DFT-PBEsol predicts that Li7Cu (space group C2/m, monoclinic) has a lowest optical phonon at the zone centre (negative if imaginary) of 75.39 cm⁻¹.
r2SCAN+SOC gives Sr2IrPt3In4 (space group P-4m2, tetragonal) an energy of formation of -0.66 eV/atom.
DFT-r2SCAN predicts that Ga4C3 (space group R-3m, rhombohedral) has a bulk modulus of 147 GPa.
MS-PBEl predicts that Co2Cu4Al9 (space group P-3m1, trigonal) has a density of states within about 0.4 eV of the Fermi level of 0.234 states/eV per atom.